Formula, Symmetry, Method, Result
MnFeCo4AlSi, "P4/mmm, tetragonal", r²SCAN, ρ_calc 7.51 g/cm³; E_compound − E_competing phases 10 meV per atom; cohesive energy (E_coh) 4.81 eV per atom; density of states at the Fermi energy 0.24 per eV per atom
Re3Co, "P6_3/mmc, hexagonal", r²SCAN, ρ_calc 18.93 g/cm³; cohesive energy (E_coh) 6.85 eV per atom; density of states at the Fermi energy 0.672 per eV per atom
Ta3Ni3BP2, "P-6, hexagonal", r²SCAN, ρ_calc 11.94 g/cm³; cohesive energy (E_coh) 6.35 eV per atom; density of states at the Fermi energy 0.571 per eV per atom
BaNbS3, P63/mmc, r²SCAN, ρ_calc 4.56 g/cm³; E_compound − E_competing phases 19 meV per atom; cohesive energy (E_coh) 5.19 eV per atom; density of states at the Fermi energy 0.21 per eV per atom
Y3RhTe4, Amm2, r2SCAN+rVV10, ρ_calc 5.91 g/cm³; E_compound − E_competing phases 58 meV per atom; cohesive energy (E_coh) 5.07 eV per atom
Tb4N2Se3, "C2/m, monoclinic", r²SCAN, ρ_calc 7.17 g/cm³
Si5N2S2Cl10, "P1, triclinic", r2SCAN+D4, ρ_calc 1.95 g/cm³; E_compound − E_competing phases 58 meV per atom
V(OH)Br, "I4_1md, tetragonal", r2SCAN+U, ρ_calc 3.99 g/cm³; E_compound − E_competing phases 80 meV per atom
half-Heusler LiMgSb, -, r²SCAN, ρ_calc 3.48 g/cm³; E_compound − E_competing phases -85 meV per atom; cohesive energy (E_coh) 2.65 eV per atom
K2Ba2OTe2, I4/mmm, r2SCAN+rVV10, ρ_calc 4.16 g/cm³; E_compound − E_competing phases 54 meV per atom; cohesive energy (E_coh) 3.92 eV per atom
MgGa3, I4/mmm, PBE, ρ_calc 5.15 g/cm³; cohesive energy (E_coh) 2.43 eV per atom; density of states at the Fermi energy 0.35 per eV per atom
Cs2Au3TlAs2, "R-3m, rhombohedral", r2SCAN+rVV10, ρ_calc 8.15 g/cm³; E_compound − E_competing phases 115 meV per atom; cohesive energy (E_coh) 3.01 eV per atom